Simulation summary

We ran ωB97M-V//PBE0-D3(BJ) on the gas-phase reaction [ZnEt2]2 → 2 ZnEt2 (remark: not checked against measurements; the dimer is a loose pair) and found that its reaction enthalpy for dissociation at 298 K is 24.1 kJ/mol, its ΔG$_r$ at 298 K and 1 bar is -29 kJ/mol, its ΔG$_r$ at 500 K and 1 bar is -69 kJ/mol and its ΔG$_r$ at 700 K and 1 bar is -108 kJ/mol.

We ran PBE0-D3(BJ) on the gas-phase reaction [AlH2(NMe2)]2 → 2 AlH2(NMe2) (remark: not checked against measurements) and found that its reaction enthalpy for dissociation at 298 K is 230.1 kJ/mol and its ΔS of reaction at T = 298 K and p = 1 bar is 191 J/(mol K).

We ran ωB97M(2)//PBE0-D3(BJ) on the gas-phase reaction [GaHMe2]2 → 2 GaHMe2 (remark: not checked against measurements) and found that its reaction enthalpy for dissociation at 298 K is 98.6 kJ/mol.

When the gas-phase reaction [PbI2]2 → 2 PbI2 is calculated with CCSD(T)//PBE0-D3(BJ) (remark: not checked against measurements), the reaction enthalpy for dissociation at 298 K is 114.7 kJ/mol.

We ran ωB97M(2)//PBE0-D3(BJ) on the gas-phase reaction [InCl2Br]2 → 2 InCl2Br and found that its reaction enthalpy for dissociation at 298 K is 126.4 kJ/mol.

We ran optB88-vdW//PBE0-D3(BJ) on the gas-phase reaction Mo2Br8 → 2 MoBr4 (remark: not checked against measurements; a ground state's spin is unsure) and found that its reaction enthalpy for dissociation at 298 K is 36.1 kJ/mol.

When the gas-phase reaction [ZnMe(OAc)]2 → 2 ZnMe(OAc) is calculated with CCSD(T)//PBE0-D3(BJ) (remark: not checked against measurements), the reaction enthalpy for dissociation at 298 K is 90.7 kJ/mol.

We ran CCSD(T)//PBE0-D3(BJ) on the gas-phase reaction [CdEt2]2 → 2 CdEt2 (remark: not checked against measurements; the dimer is a loose pair) and found that its reaction enthalpy for dissociation at 298 K is 33.3 kJ/mol.

We ran ωB97M(2)//PBE0-D3(BJ) on the gas-phase reaction [Y(OMe)3]2 → 2 Y(OMe)3 (remark: not checked against measurements) and found that its reaction enthalpy for dissociation at 298 K is 255.8 kJ/mol.

We ran ωB97M(2)//PBE0-D3(BJ) on the gas-phase reaction [V(SH)4]2 → 2 V(SH)4 (remark: not checked against measurements; a ground state's spin is unsure) and found that its reaction enthalpy for dissociation at 298 K is 104.4 kJ/mol.

When the gas-phase reaction [Y(SMe)3]2 → 2 Y(SMe)3 is calculated with ωB97M-V//PBE0-D3(BJ) (remark: not checked against measurements), the reaction enthalpy for dissociation at 298 K is 306.2 kJ/mol, the ΔG$_r$ at 298 K and 1 bar is 241 kJ/mol, the ΔG$_r$ at 500 K and 1 bar is 199 kJ/mol and the ΔG$_r$ at 700 K and 1 bar is 160 kJ/mol.

We ran r2SCAN-D4//PBE0-D3(BJ) on the gas-phase reaction [Zn(SiMe3)2]2 → 2 Zn(SiMe3)2 (remark: not checked against measurements; the dimer is a loose pair) and found that its reaction enthalpy for dissociation at 298 K is 79.3 kJ/mol.

We ran ωB97M(2)//PBE0-D3(BJ) on the gas-phase reaction [ScPh3]2 → 2 ScPh3 (remark: not checked against measurements) and found that its reaction enthalpy for dissociation at 298 K is 302.3 kJ/mol.

When the gas-phase reaction [InH2(OiPr)]2 → 2 InH2(OiPr) is calculated with CCSD(T)//PBE0-D3(BJ) (remark: not checked against measurements), the reaction enthalpy for dissociation at 298 K is 218.5 kJ/mol.

When the gas-phase reaction [CoBr2]2 → 2 CoBr2 is calculated with ωB97M-V//PBE0-D3(BJ) (remark: not checked against measurements; spin-contaminated; a ground state's spin is unsure), the reaction enthalpy for dissociation at 298 K is 120.4 kJ/mol, the ΔG$_r$ at 298 K and 1 bar is 76 kJ/mol, the ΔG$_r$ at 500 K and 1 bar is 43 kJ/mol and the ΔG$_r$ at 700 K and 1 bar is 9 kJ/mol.

We ran ωB97M-V//PBE0-D3(BJ) on the gas-phase reaction [VBr4]2 → 2 VBr4 (remark: not checked against measurements; a ground state's spin is unsure; the dimer is a loose pair) and found that its reaction enthalpy for dissociation at 298 K is 13.3 kJ/mol, its ΔG$_r$ at 298 K and 1 bar is -37 kJ/mol, its ΔG$_r$ at 500 K and 1 bar is -76 kJ/mol and its ΔG$_r$ at 700 K and 1 bar is -116 kJ/mol.